Relaxed structures from a DFT study of interstitial S at the 1/2⟨110⟩ edge dislocation in Pd (Fm-3m)

They can include metastable forms and reference structures, such as a clean host or a free molecule. Learned potentials proposed many of the starting structures, and made any amorphous part.

The defect in the dipole's cell (Pd744S), relaxed in PBEsol with the first 498 atoms held:
745
Lattice="42.7653 0 0 0.0709 26.8455 2.3746 0 0 9.4982" pbc="T T T"
Pd 17.099 1.223 0.717
Pd 42.672 1.163 0.729
Pd 2.759 1.301 0.702
Pd 5.615 1.403 0.681
Pd 8.49 1.445 0.675
Pd 11.375 1.429 0.677
Pd 14.242 1.353 0.69
Pd 28.56 7.422 0.691
Pd 31.296 7.415 0.692
Pd 34.032 7.45 0.688
Pd 25.825 7.469 0.686
Pd 36.768 7.527 0.678
Pd 23.094 7.56 0.677
Pd 17.703 7.836 0.699
Pd 2.09 7.926 0.721
Pd 36.985 0.884 0.775
Pd 39.826 1.018 0.753
Pd 15.075 7.994 0.783
Pd 4.701 8.055 0.832
Pd 12.482 8.064 0.921
Pd 9.889 8.043 1.013
Pd 7.291 8.064 0.969
Pd 1.243 3.424 1.444
Pd 15.761 3.484 1.424
Pd 4.111 3.552 1.403
Pd 7.01 3.616 1.367
Pd 9.948 3.619 1.358
Pd 12.875 3.589 1.381
Pd 32.707 2.965 1.535
Pd 35.514 3.035 1.523
Pd 38.33 3.146 1.502
Pd 21.464 3.19 1.493
Pd 18.623 3.336 1.463
Pd 41.16 3.28 1.475
Pd 29.941 9.666 1.484
Pd 32.646 9.678 1.485
Pd 35.349 9.732 1.488
Pd 38.043 9.832 1.492
Pd 21.853 9.876 1.502
Pd 19.187 10.027 1.525
Pd 40.721 9.968 1.505
Pd 0.616 10.122 1.538
Pd 16.535 10.191 1.566
Pd 3.267 10.27 1.586
Pd 5.924 10.349 1.65
Pd 13.882 10.313 1.624
Pd 37.923 16.639 1.573
Pd 40.577 16.795 1.613
Pd 0.483 16.94 1.633
Pd 3.171 17.056 1.639
Pd 5.872 17.128 1.643
Pd 11.281 17.143 1.644
Pd 13.982 17.092 1.639
Pd 8.577 17.154 1.645
Pd 11.226 10.348 1.686
Pd 8.577 10.352 1.699
Pd 8.475 5.786 1.98
Pd 11.438 5.781 2
Pd 14.426 5.729 2.107
Pd 5.493 5.775 2.059
Pd 39.642 5.413 2.242
Pd 20.17 5.457 2.229
Pd 42.453 5.544 2.21
Pd 17.334 5.599 2.187
Pd 2.546 5.68 2.16
Pd 25.754 5.236 2.28
Pd 28.529 5.183 2.29
Pd 31.3 5.176 2.292
Pd 34.073 5.216 2.284
Pd 22.97 5.331 2.259
Pd 36.852 5.298 2.267
Pd 36.66 12.037 2.307
Pd 39.332 12.167 2.324
Pd 41.996 12.32 2.348
Pd 4.317 26.004 2.342
Pd 12.827 26.043 2.337
Pd 7.152 26.075 2.332
Pd 9.99 26.089 2.332
Pd 17.918 12.384 2.362
Pd 1.894 12.47 2.375
Pd 15.253 12.525 2.39
Pd 4.564 12.58 2.404
Pd 7.238 12.622 2.434
Pd 9.909 12.623 2.443
Pd 12.581 12.602 2.422
Pd 39.099 18.989 2.442
Pd 4.473 19.346 2.444
Pd 15.414 19.299 2.449
Pd 7.209 19.397 2.438
Pd 9.945 19.406 2.438
Pd 12.681 19.374 2.441
Pd 38.553 25.603 2.409
Pd 41.402 25.748 2.385
Pd 1.48 25.888 2.362
Pd 15.665 25.943 2.352
Pd 41.786 19.131 2.461
Pd 1.74 19.254 2.455
Pd 9.933 1.444 3.05
Pd 21.734 7.62 3.048
Pd 38.132 7.58 3.047
Pd 40.849 7.706 3.042
Pd 38.405 0.949 3.139
Pd 18.526 1.148 3.105
Pd 41.248 1.09 3.115
Pd 1.333 1.235 3.09
Pd 15.671 1.293 3.078
Pd 4.186 1.359 3.065
Pd 7.05 1.432 3.051
Pd 12.811 1.399 3.056
Pd 27.192 7.44 3.064
Pd 29.928 7.414 3.066
Pd 32.664 7.428 3.065
Pd 24.458 7.51 3.056
Pd 35.4 7.484 3.058
Pd 0.767 7.849 3.065
Pd 19.036 7.759 3.056
Pd 16.382 7.917 3.107
Pd 3.401 8 3.143
Pd 37.971 14.367 3.131
Pd 35.567 0.828 3.159
Pd 13.777 8.047 3.224
Pd 40.634 14.519 3.158
Pd 0.533 14.671 3.181
Pd 16.62 14.729 3.186
Pd 3.207 14.797 3.197
Pd 13.942 14.833 3.203
Pd 5.89 14.87 3.212
Pd 8.575 14.893 3.223
Pd 11.259 14.882 3.219
Pd 3.027 21.535 3.233
Pd 5.805 21.612 3.218
Pd 8.577 21.646 3.212
Pd 11.348 21.633 3.215
Pd 14.124 21.575 3.226
Pd 5.997 8.076 3.279
Pd 40.196 21.293 3.289
Pd 0.238 21.423 3.258
Pd 8.589 8.047 3.383
Pd 11.187 8.053 3.356
Pd 8.476 3.621 3.733
Pd 11.417 3.611 3.74
Pd 17.194 3.412 3.819
Pd 42.581 3.352 3.835
Pd 2.674 3.493 3.799
Pd 14.322 3.546 3.776
Pd 5.555 3.595 3.758
Pd 34.11 2.994 3.905
Pd 36.921 3.086 3.888
Pd 39.743 3.211 3.863
Pd 20.046 3.261 3.853
Pd 31.293 9.667 3.858
Pd 33.998 9.699 3.861
Pd 23.193 9.812 3.871
Pd 36.698 9.776 3.864
Pd 20.518 9.949 3.886
Pd 39.384 9.897 3.871
Pd 42.053 10.044 3.894
Pd 17.86 10.109 3.918
Pd 1.941 10.2 3.935
Pd 4.595 10.321 3.991
Pd 12.553 10.34 4.032
Pd 15.209 10.262 3.968
Pd 39.249 16.718 3.97
Pd 41.91 16.87 4
Pd 1.825 17.003 4.012
Pd 15.33 17.049 4.011
Pd 4.52 17.098 4.015
Pd 7.224 17.146 4.019
Pd 12.632 17.124 4.016
Pd 9.929 17.153 4.02
Pd 41.49 23.557 4.024
Pd 1.553 23.69 3.998
Pd 15.594 23.741 3.99
Pd 4.367 23.796 3.978
Pd 12.782 23.831 3.973
Pd 7.174 23.86 3.968
Pd 9.977 23.872 3.967
Pd 9.901 10.349 4.076
Pd 7.252 10.355 4.055
Pd 38.644 23.414 4.054
Pd 6.989 5.788 4.382
Pd 9.954 5.783 4.352
Pd 12.933 5.767 4.423
Pd 4.006 5.738 4.491
Pd 15.892 5.67 4.529
Pd 24.363 5.279 4.645
Pd 21.572 5.391 4.62
Pd 38.245 5.352 4.63
Pd 18.758 5.527 4.585
Pd 41.043 5.477 4.601
Pd 1.108 5.613 4.563
Pd 27.142 5.204 4.661
Pd 29.914 5.174 4.666
Pd 32.686 5.19 4.664
Pd 35.461 5.252 4.652
Pd 35.319 11.989 4.675
Pd 37.998 12.097 4.69
Pd 40.665 12.242 4.71
Pd 19.249 12.303 4.723
Pd 0.562 12.397 4.736
Pd 42.824 25.82 4.747
Pd 17.086 25.878 4.738
Pd 2.899 25.951 4.726
Pd 5.735 26.046 4.71
Pd 14.246 25.999 4.718
Pd 8.571 26.089 4.706
Pd 11.409 26.073 4.708
Pd 3.228 12.533 4.763
Pd 16.587 12.46 4.75
Pd 5.901 12.609 4.794
Pd 8.574 12.625 4.817
Pd 11.244 12.617 4.81
Pd 13.917 12.572 4.78
Pd 40.437 19.062 4.831
Pd 0.378 19.195 4.834
Pd 3.105 19.305 4.824
Pd 14.048 19.342 4.819
Pd 5.841 19.377 4.815
Pd 8.577 19.406 4.812
Pd 11.313 19.395 4.813
Pd 37.128 25.535 4.797
Pd 39.978 25.675 4.771
Pd 5.615 1.403 5.43
Pd 8.49 1.445 5.424
Pd 11.375 1.429 5.426
Pd 14.242 1.353 5.44
Pd 28.56 7.422 5.44
Pd 31.296 7.415 5.441
Pd 34.032 7.45 5.437
Pd 25.825 7.469 5.435
Pd 36.768 7.527 5.427
Pd 23.094 7.56 5.426
Pd 39.493 7.641 5.417
Pd 20.381 7.686 5.423
Pd 17.703 7.836 5.448
Pd 42.196 7.776 5.423
Pd 36.985 0.884 5.524
Pd 39.826 1.018 5.502
Pd 17.099 1.223 5.466
Pd 42.672 1.163 5.478
Pd 2.759 1.301 5.452
Pd 2.09 7.926 5.47
Pd 15.075 7.994 5.532
Pd 36.638 14.301 5.492
Pd 39.303 14.441 5.519
Pd 41.965 14.597 5.545
Pd 4.701 8.055 5.581
Pd 1.869 14.739 5.564
Pd 4.548 14.841 5.579
Pd 15.282 14.788 5.569
Pd 7.233 14.886 5.593
Pd 9.917 14.891 5.597
Pd 12.601 14.864 5.586
Pd 41.603 21.359 5.647
Pd 1.634 21.482 5.619
Pd 15.515 21.529 5.611
Pd 4.417 21.579 5.599
Pd 7.191 21.635 5.588
Pd 9.963 21.645 5.587
Pd 12.735 21.609 5.594
Pd 7.291 8.064 5.718
Pd 12.482 8.064 5.67
Pd 38.778 21.224 5.683
Pd 9.889 8.043 5.763
Pd 7.01 3.616 6.116
Pd 9.948 3.619 6.107
Pd 12.875 3.589 6.13
Pd 21.464 3.19 6.242
Pd 18.623 3.336 6.212
Pd 41.16 3.28 6.225
Pd 1.243 3.424 6.193
Pd 15.761 3.484 6.173
Pd 4.111 3.552 6.153
Pd 29.941 9.666 6.233
Pd 32.646 9.678 6.234
Pd 35.349 9.732 6.237
Pd 38.043 9.832 6.241
Pd 32.707 2.965 6.284
Pd 35.514 3.035 6.272
Pd 38.33 3.146 6.251
Pd 21.853 9.876 6.251
Pd 19.187 10.027 6.274
Pd 40.721 9.968 6.254
Pd 0.616 10.122 6.287
Pd 16.535 10.191 6.316
Pd 3.267 10.27 6.336
Pd 37.923 16.639 6.322
Pd 5.771 23.834 6.346
Pd 8.575 23.873 6.341
Pd 11.379 23.858 6.343
Pd 5.924 10.349 6.399
Pd 11.226 10.348 6.435
Pd 13.882 10.313 6.373
Pd 8.577 10.352 6.448
Pd 40.577 16.795 6.362
Pd 0.483 16.94 6.382
Pd 3.171 17.056 6.388
Pd 5.872 17.128 6.392
Pd 11.281 17.143 6.393
Pd 13.982 17.092 6.388
Pd 8.577 17.154 6.395
Pd 40.069 23.486 6.413
Pd 0.141 23.626 6.385
Pd 2.961 23.748 6.362
Pd 14.187 23.792 6.355
Pd 8.475 5.786 6.729
Pd 11.438 5.781 6.749
Pd 5.493 5.775 6.808
Pd 17.334 5.599 6.937
Pd 2.546 5.68 6.909
Pd 14.426 5.729 6.856
Pd 25.754 5.236 7.029
Pd 28.529 5.183 7.039
Pd 31.3 5.176 7.041
Pd 34.073 5.216 7.034
Pd 22.97 5.331 7.008
Pd 36.852 5.298 7.016
Pd 39.642 5.413 6.991
Pd 20.17 5.457 6.978
Pd 42.453 5.544 6.959
Pd 36.66 12.037 7.057
Pd 39.332 12.167 7.073
Pd 41.996 12.32 7.097
Pd 17.918 12.384 7.111
Pd 1.894 12.47 7.124
Pd 15.253 12.525 7.139
Pd 41.402 25.748 7.134
Pd 1.48 25.888 7.111
Pd 15.665 25.943 7.102
Pd 4.317 26.004 7.091
Pd 12.827 26.043 7.086
Pd 7.152 26.075 7.082
Pd 9.99 26.089 7.081
Pd 4.564 12.58 7.153
Pd 7.238 12.622 7.183
Pd 9.909 12.623 7.192
Pd 12.581 12.602 7.171
Pd 39.099 18.989 7.191
Pd 41.786 19.131 7.21
Pd 1.74 19.254 7.204
Pd 4.473 19.346 7.193
Pd 15.414 19.299 7.198
Pd 7.209 19.397 7.187
Pd 9.945 19.406 7.187
Pd 12.681 19.374 7.19
Pd 38.553 25.603 7.159
Pd 1.333 1.235 7.839
Pd 15.671 1.293 7.827
Pd 4.186 1.359 7.814
Pd 7.05 1.432 7.799
Pd 9.933 1.444 7.799
Pd 12.811 1.399 7.805
Pd 27.192 7.44 7.813
Pd 29.928 7.414 7.815
Pd 32.664 7.428 7.814
Pd 24.458 7.51 7.805
Pd 35.4 7.484 7.807
Pd 21.734 7.62 7.797
Pd 38.132 7.58 7.796
Pd 40.849 7.706 7.791
Pd 0.767 7.849 7.814
Pd 19.036 7.759 7.804
Pd 35.567 0.828 7.908
Pd 38.405 0.949 7.887
Pd 18.526 1.148 7.854
Pd 41.248 1.09 7.864
Pd 16.382 7.917 7.856
Pd 3.401 8 7.892
Pd 37.971 14.367 7.88
Pd 40.634 14.519 7.907
Pd 0.533 14.671 7.93
Pd 16.62 14.729 7.935
Pd 3.207 14.797 7.946
Pd 13.777 8.047 7.973
Pd 5.997 8.076 8.028
Pd 13.942 14.833 7.953
Pd 5.89 14.87 7.961
Pd 8.575 14.893 7.972
Pd 11.259 14.883 7.968
Pd 40.196 21.293 8.038
Pd 0.238 21.423 8.007
Pd 3.027 21.535 7.982
Pd 5.805 21.612 7.967
Pd 8.577 21.646 7.961
Pd 11.348 21.633 7.964
Pd 14.124 21.575 7.975
Pd 8.589 8.047 8.132
Pd 11.187 8.053 8.105
Pd 2.674 3.493 8.548
Pd 14.322 3.546 8.525
Pd 5.555 3.595 8.507
Pd 8.476 3.621 8.482
Pd 11.417 3.611 8.489
Pd 36.921 3.086 8.637
Pd 39.743 3.211 8.612
Pd 20.046 3.261 8.602
Pd 17.194 3.412 8.568
Pd 42.581 3.352 8.584
Pd 31.293 9.667 8.607
Pd 33.998 9.699 8.61
Pd 23.193 9.812 8.62
Pd 36.698 9.776 8.613
Pd 20.518 9.949 8.635
Pd 39.384 9.897 8.62
Pd 42.053 10.044 8.642
Pd 34.11 2.994 8.654
Pd 17.86 10.109 8.667
Pd 1.941 10.2 8.684
Pd 4.595 10.321 8.74
Pd 15.209 10.262 8.717
Pd 39.249 16.718 8.719
Pd 41.91 16.87 8.749
Pd 1.553 23.69 8.748
Pd 15.594 23.741 8.739
Pd 4.367 23.796 8.727
Pd 12.782 23.831 8.722
Pd 7.174 23.86 8.717
Pd 9.977 23.872 8.716
Pd 9.901 10.349 8.825
Pd 12.553 10.34 8.781
Pd 7.252 10.355 8.804
Pd 1.825 17.003 8.761
Pd 15.33 17.049 8.76
Pd 4.52 17.098 8.764
Pd 7.224 17.146 8.768
Pd 12.632 17.124 8.765
Pd 9.929 17.153 8.769
Pd 38.644 23.414 8.804
Pd 41.49 23.557 8.773
Pd 6.989 5.788 9.131
Pd 9.954 5.783 9.101
Pd 4.006 5.738 9.24
Pd 12.933 5.767 9.172
Pd 18.758 5.527 9.334
Pd 1.108 5.613 9.312
Pd 15.892 5.67 9.278
Pd 27.142 5.204 9.41
Pd 29.914 5.174 9.415
Pd 32.686 5.19 9.413
Pd 24.363 5.279 9.394
Pd 35.461 5.252 9.401
Pd 21.572 5.391 9.368
Pd 38.245 5.352 9.379
Pd 41.043 5.477 9.35
Pd 35.319 11.989 9.424
Pd 37.998 12.097 9.438
Pd 40.665 12.242 9.459
Pd 19.249 12.303 9.472
Pd 0.562 12.397 9.485
Pd 3.228 12.533 9.512
Pd 16.587 12.46 9.499
Pd 5.901 12.609 9.543
Pd 13.917 12.572 9.529
Pd 37.128 25.535 9.546
Pd 39.978 25.675 9.52
Pd 42.824 25.82 9.496
Pd 17.086 25.878 9.487
Pd 2.899 25.951 9.474
Pd 5.735 26.046 9.459
Pd 14.246 25.999 9.467
Pd 8.571 26.089 9.455
Pd 11.409 26.073 9.457
Pd 8.574 12.625 9.566
Pd 11.244 12.617 9.559
Pd 40.437 19.062 9.58
Pd 0.378 19.195 9.583
Pd 3.105 19.305 9.573
Pd 14.048 19.342 9.568
Pd 5.841 19.377 9.564
Pd 8.577 19.406 9.561
Pd 11.313 19.395 9.562
Pd 39.493 7.641 10.166
Pd 20.381 7.686 10.172
Pd 42.196 7.776 10.172
Pd 36.638 14.301 10.241
Pd 39.303 14.441 10.268
Pd 41.965 14.597 10.294
Pd 1.869 14.739 10.313
Pd 4.548 14.841 10.328
Pd 15.282 14.788 10.318
Pd 7.233 14.886 10.342
Pd 9.917 14.891 10.346
Pd 12.601 14.864 10.335
Pd 4.417 21.579 10.348
Pd 7.191 21.635 10.337
Pd 9.963 21.645 10.336
Pd 12.735 21.609 10.343
Pd 38.778 21.224 10.432
Pd 41.603 21.359 10.396
Pd 1.634 21.482 10.368
Pd 15.515 21.529 10.36
Pd 0.141 23.626 11.134
Pd 2.961 23.748 11.111
Pd 5.771 23.834 11.095
Pd 14.187 23.792 11.104
Pd 8.575 23.873 11.09
Pd 11.379 23.858 11.092
Pd 40.069 23.486 11.162
Pd 19.958 1.076 0.738
Pd 28.48 0.72 0.779
Pd 31.312 0.741 0.785
Pd 25.66 0.784 0.767
Pd 34.156 0.798 0.792
Pd 22.816 0.925 0.751
Pd 29.899 2.946 1.53
Pd 27.102 2.971 1.526
Pd 24.297 3.06 1.509
Pd 27.236 9.681 1.489
Pd 24.537 9.751 1.493
Pd 27.29 16.43 1.471
Pd 29.949 16.414 1.457
Pd 32.604 16.442 1.49
Pd 24.627 16.506 1.531
Pd 35.262 16.514 1.536
Pd 21.981 16.681 1.571
Pd 19.333 16.849 1.605
Pd 16.667 16.989 1.628
Pd 28.615 18.694 2.147
Pd 31.204 18.705 2.223
Pd 28.605 11.916 2.29
Pd 31.294 11.915 2.288
Pd 25.921 11.96 2.302
Pd 33.98 11.953 2.296
Pd 23.243 12.065 2.315
Pd 20.577 12.219 2.335
Pd 26.032 18.691 2.254
Pd 33.807 18.74 2.313
Pd 36.433 18.839 2.398
Pd 23.417 18.861 2.369
Pd 20.784 19.041 2.424
Pd 18.111 19.182 2.443
Pd 27.116 25.356 2.403
Pd 29.985 25.36 2.427
Pd 24.239 25.498 2.395
Pd 35.718 25.492 2.439
Pd 21.367 25.664 2.386
Pd 18.509 25.813 2.373
Pd 32.871 25.423 2.451
Pd 24.237 0.857 3.133
Pd 21.386 1.001 3.121
Pd 27.277 14.186 3.086
Pd 29.952 14.161 3.075
Pd 32.628 14.182 3.086
Pd 24.602 14.255 3.113
Pd 35.303 14.25 3.107
Pd 21.938 14.408 3.134
Pd 27.069 0.745 3.152
Pd 29.902 0.741 3.159
Pd 32.741 0.771 3.169
Pd 19.282 14.577 3.161
Pd 25.058 21.005 3.183
Pd 16.89 21.478 3.244
Pd 29.098 20.996 3.284
Pd 37.4 21.149 3.317
Pd 22.403 21.206 3.272
Pd 19.651 21.354 3.259
Pd 31.769 21.007 3.415
Pd 34.585 21.05 3.359
Pd 28.619 16.432 3.834
Pd 31.275 16.42 3.844
Pd 25.701 3.01 3.894
Pd 28.499 2.953 3.906
Pd 31.302 2.958 3.909
Pd 22.885 3.123 3.875
Pd 25.886 9.712 3.867
Pd 28.588 9.666 3.862
Pd 25.963 16.459 3.881
Pd 33.935 16.465 3.885
Pd 23.307 16.587 3.926
Pd 36.591 16.57 3.931
Pd 20.663 16.773 3.965
Pd 18.005 16.925 3.993
S 27.058 20.931 4.023
Pd 21.231 23.488 4.031
Pd 18.406 23.625 4.012
Pd 27.098 23.169 4.071
Pd 30.124 23.229 4.146
Pd 32.993 23.238 4.12
Pd 24.094 23.331 4.061
Pd 35.823 23.297 4.092
Pd 27.326 18.744 4.595
Pd 29.935 18.701 4.569
Pd 32.524 18.7 4.637
Pd 27.263 11.938 4.672
Pd 29.947 11.914 4.662
Pd 32.636 11.929 4.666
Pd 24.582 12.009 4.685
Pd 21.909 12.141 4.698
Pd 24.723 18.764 4.713
Pd 35.122 18.778 4.734
Pd 37.759 18.907 4.8
Pd 22.12 18.968 4.784
Pd 19.458 19.118 4.813
Pd 16.764 19.244 4.822
Pd 25.681 25.42 4.775
Pd 28.555 25.366 4.798
Pd 31.453 25.413 4.821
Pd 34.301 25.453 4.823
Pd 22.796 25.59 4.765
Pd 19.933 25.743 4.757
Pd 28.481 0.725 5.529
Pd 31.325 0.749 5.541
Pd 25.656 0.788 5.516
Pd 34.159 0.797 5.543
Pd 22.813 0.925 5.501
Pd 19.957 1.075 5.488
Pd 25.942 14.226 5.479
Pd 28.612 14.184 5.455
Pd 31.289 14.169 5.454
Pd 33.966 14.209 5.471
Pd 23.271 14.331 5.5
Pd 20.612 14.496 5.521
Pd 17.951 14.655 5.548
Pd 21.066 21.287 5.643
Pd 18.282 21.418 5.627
Pd 23.928 21.128 5.696
Pd 35.979 21.095 5.711
Pd 33.115 21.022 5.766
Pd 30.135 21.013 5.882
Pd 27.236 9.685 6.238
Pd 24.537 9.755 6.243
Pd 29.947 16.432 6.211
Pd 32.605 16.435 6.238
Pd 27.296 16.473 6.227
Pd 27.183 21.069 6.209
Pd 29.899 2.945 6.282
Pd 27.101 2.972 6.276
Pd 24.296 3.061 6.259
Pd 24.635 16.524 6.285
Pd 35.263 16.51 6.285
Pd 21.989 16.689 6.321
Pd 19.336 16.85 6.354
Pd 16.667 16.989 6.377
Pd 25.555 23.229 6.445
Pd 22.67 23.401 6.405
Pd 19.821 23.556 6.396
Pd 16.998 23.687 6.377
Pd 28.657 23.223 6.516
Pd 31.549 23.208 6.488
Pd 34.403 23.255 6.481
Pd 37.236 23.354 6.45
Pd 28.645 18.765 6.936
Pd 28.605 11.923 7.039
Pd 31.293 11.917 7.037
Pd 33.98 11.953 7.045
Pd 26.029 18.747 7.029
Pd 31.227 18.702 6.958
Pd 25.92 11.967 7.052
Pd 23.243 12.07 7.065
Pd 20.577 12.22 7.083
Pd 33.817 18.733 7.061
Pd 36.436 18.837 7.148
Pd 23.44 18.882 7.131
Pd 24.233 25.504 7.137
Pd 21.366 25.662 7.135
Pd 18.508 25.813 7.124
Pd 20.795 19.042 7.173
Pd 18.115 19.182 7.191
Pd 27.108 25.367 7.156
Pd 30.023 25.395 7.183
Pd 32.879 25.42 7.2
Pd 35.719 25.49 7.189
Pd 27.276 14.194 7.837
Pd 29.952 14.169 7.825
Pd 32.629 14.183 7.836
Pd 27.07 0.742 7.896
Pd 29.893 0.72 7.905
Pd 32.737 0.766 7.918
Pd 24.239 0.851 7.883
Pd 21.388 0.999 7.869
Pd 24.603 14.268 7.863
Pd 35.303 14.25 7.856
Pd 21.939 14.412 7.883
Pd 19.282 14.576 7.909
Pd 22.468 21.208 8.002
Pd 19.668 21.351 8.004
Pd 16.895 21.477 7.992
Pd 31.691 21.01 8.13
Pd 34.566 21.05 8.099
Pd 37.394 21.15 8.065
Pd 25.383 21.062 8.189
Pd 28.669 21.015 8.419
Pd 25.702 3.007 8.643
Pd 22.886 3.122 8.624
Pd 25.885 9.711 8.614
Pd 28.588 9.665 8.609
Pd 28.618 16.438 8.581
Pd 31.277 16.424 8.593
Pd 25.962 16.478 8.63
Pd 33.932 16.469 8.637
Pd 28.499 2.948 8.654
Pd 31.3 2.952 8.656
Pd 23.309 16.6 8.677
Pd 36.589 16.57 8.681
Pd 20.662 16.77 8.712
Pd 18.004 16.922 8.741
Pd 27.057 23.151 8.803
Pd 24.1 23.325 8.785
Pd 35.816 23.295 8.84
Pd 21.245 23.478 8.775
Pd 18.41 23.622 8.761
Pd 30.11 23.195 8.852
Pd 32.973 23.224 8.865
Pd 27.334 18.747 9.314
Pd 29.926 18.7 9.3
Pd 27.263 11.931 9.419
Pd 29.949 11.911 9.41
Pd 32.637 11.93 9.415
Pd 24.58 12.006 9.432
Pd 21.908 12.14 9.447
Pd 32.509 18.715 9.386
Pd 24.739 18.79 9.461
Pd 35.116 18.781 9.484
Pd 37.757 18.908 9.549
Pd 22.114 18.961 9.524
Pd 28.545 25.342 9.528
Pd 25.676 25.421 9.518
Pd 22.799 25.583 9.515
Pd 19.937 25.738 9.504
Pd 19.453 19.112 9.558
Pd 16.762 19.243 9.57
Pd 31.443 25.394 9.571
Pd 34.294 25.447 9.572
Pd 25.938 14.21 10.221
Pd 28.614 14.167 10.199
Pd 31.291 14.168 10.202
Pd 33.967 14.211 10.22
Pd 23.267 14.327 10.246
Pd 20.608 14.493 10.27
Pd 17.95 14.654 10.297
Pd 23.805 21.122 10.356
Pd 21.043 21.281 10.378
Pd 18.278 21.417 10.373
Pd 30.384 20.998 10.486
Pd 33.169 21.025 10.492
Pd 35.986 21.096 10.456
Pd 26.994 21.023 10.615
Pd 25.555 23.236 11.148
Pd 19.822 23.555 11.144
Pd 16.999 23.687 11.125
Pd 28.607 23.148 11.156
Pd 34.403 23.26 11.232
Pd 22.67 23.4 11.165
Pd 37.235 23.355 11.199
Pd 31.543 23.215 11.257
